We ran DFT (r2SCAN) on CaSc₄Ga₅ in P4/mmm and found that its volume is 19.7 Å³/atom.